Simulation summary

According to r2SCAN with HSE06 band edges, C replacing O in WCa<sub>3</sub>O<sub>6</sub> in R-3 (18f (0.03, 0.19, 0.4), growth conditions giving the lowest defect formation energy) (remark: further charges may be stable) has a formation energy ΔE<sub>f</sub> with the Fermi level at the center of the bandgap of 3.42 eV.